Calculated properties

Crystal  Symmetry  Case  Functional  Result
Sc4Ir3Zn  R-3m  (0001) surface, ending in half a plane of Zn over Sc  r2SCAN meta-GGA  Δz of surface Zn (positive away from the slab center) -0.33 Å
ilmenite-type calcium stannate  -  (10-14) surface plane, O-terminated, with 2 O beneath  r2SCAN meta-GGA  Δz of surface O (positive away from the slab center) -0.10 Å
titanium indium nitride Ti2InN  P6_3/mmc  (0001) surface plane, terminated by half a layer of In, with Ti beneath  r2SCAN meta-GGA  Δz of surface In (positive away from the slab center) -0.03 Å
LaNi2Sn2  I4/mmm  (103) surface, ending in Ni over Sn  r2SCAN meta-GGA  Δz of surface Ni (positive away from the slab center) -0.74 Å
titanium nitride Ti4N3  Cmmm  (110) surface plane, terminated by half a layer of N, with 2 Ti beneath  r2SCAN meta-GGA  Δz of surface N (positive away from the slab center) -0.16 Å
NaCl-type tin antimonide  -  (111) surface plane, terminated by half a layer of Sn, with Sb beneath  r2SCAN+rVV10  Δz of surface Sn (positive away from the slab center) -0.09 Å
BaAg2Ge2  I4/mmm  (101) surface, ending in half a plane of Ba over Ag  r2SCAN meta-GGA  Δz of surface Ba (positive away from the slab center) -0.16 Å
SrTa2O6  C2/m  (10-1) surface, ending in O over O and Ta  r2SCAN meta-GGA  Δz of surface O (positive away from the slab center) -0.02 Å
Ba2CoB6O12  R-3  (01-12) surface plane, terminated by O (out of BO), with Ba, B (out of BO) and O beneath  r2SCAN+U  Δz of surface O (positive away from the slab center) -0.02 Å
Ti4GeSi7  I2_12_12_1  (011) surface plane, terminated by half a layer of TiGeSi, with TiSi2 beneath  r2SCAN meta-GGA  Δz of surface Ti (positive away from the slab center) -0.13 Å; Δz of surface Ge (positive away from the slab center) -0.10 Å; Δz of surface Si (positive away from the slab center) 0.03 Å
indium vanadium oxide In2V2O7  Cm  (010) surface plane, In-terminated, with 2 O beneath  r2SCAN+U  Δz of surface In (positive away from the slab center) 0.38 Å
intermetallic YbNi3  R-3m  (10-11) surface plane, terminated by half a layer of Yb, with Ni beneath  r2SCAN meta-GGA  Δz of surface Yb (positive away from the slab center) -0.23 Å
strontium calcium selenide Sr5CaSe6  C2/m  (131) surface plane, Sr5CaSe6-terminated, with Sr5CaSe6 beneath  r2SCAN+rVV10  Δz of surface Se (positive away from the slab center) 0.02 Å; Δz of surface Sr (positive away from the slab center) -0.05 Å; Δz of surface Ca (positive away from the slab center) -0.17 Å
FeAl2O4 (iron aluminate)  I4_1/amd  (110) surface plane, terminated by half a layer of Fe, with 2 O beneath  r2SCAN+U  Δz of surface Fe (positive away from the slab center) -0.69 Å
NiAs-type PtSn  P6_3/mmc  (10-10) surface plane, Sn-terminated, with 2 Pt beneath  r2SCAN meta-GGA  Δz of surface Sn (positive away from the slab center) -0.17 Å
HfZrO4  P21  (102) surface, ending in ZrO over HfO  r2SCAN meta-GGA  Δz of surface Zr (positive away from the slab center) -0.66 Å; Δz of surface O (positive away from the slab center) 0.11 Å
monoclinic iron germanide  -  (31-2) surface plane, FeGe2-terminated, with 2 Fe beneath  r2SCAN meta-GGA  Δz of surface Fe (positive away from the slab center) -0.20 Å
LaSiAs3  Pna2_1  (100) surface plane, terminated by 2 As, with Si beneath  r2SCAN meta-GGA  Δz of surface As (positive away from the slab center) -0.30 Å
intermetallic TiW3  Immm  (112) surface plane, TiW3-terminated, with TiW3 beneath  r2SCAN meta-GGA  Δz of surface W (positive away from the slab center) -0.08 Å; Δz of surface Ti (positive away from the slab center) 0.01 Å
Sb2Se3 (antimony selenide)  Fdd2  (110) surface plane, SbSe-terminated, with Se beneath  r2SCAN+rVV10  Δz of surface Sb (positive away from the slab center) -0.01 Å; Δz of surface Se (positive away from the slab center) 0.03 Å
iron aluminum germanide Fe6AlGe  P4/mmm  (112) surface plane, Fe6AlGe-terminated, with Fe6AlGe beneath  r2SCAN meta-GGA  Δz of surface Ge (positive away from the slab center) 0.26 Å; Δz of surface Al (positive away from the slab center) 0.23 Å
strontium osmium oxide Sr7Os4O19  C2/m  (001) surface plane, Sr-terminated, with O beneath  r2SCAN meta-GGA  Δz of surface Sr (positive away from the slab center) -0.30 Å
Pr3NS3  Pnma  (001) surface, ending in S over S, Pr, Pr, Pr, NS, NS, Pr, Pr, Pr, S, S, S, S and 2 Pr  r2SCAN meta-GGA  Δz of surface S (positive away from the slab center) -0.13 Å
yttrium magnesium hafnium oxide Y2MgHfO6  P2_1/c  (10-1) surface plane, terminated by 2 O, with O beneath  r2SCAN meta-GGA  Δz of surface O (positive away from the slab center) -0.22 Å